crystal; space group; case; method; result
Cu2Nb5; I4/mmm; -; PET-OMat-S (machine-learned potential); "isotropic shear modulus μ (Hill approximation) 23.68 GPa; aggregate Young's modulus Y (VRH) 67.70 GPa; C11 202.0 GPa; C12 146.3 GPa; C13 123.8 GPa; C33 251.0 GPa"
SnSb3; R-3m; -1% axial strain in the [11-20] direction; DFT-PBEsol; "DOS within ~0.2 eV of EF 0.374 states/eV per atom; strain energy Es 0.491 meV/atom; uniaxial stress σ (positive in tension) -0.590 GPa"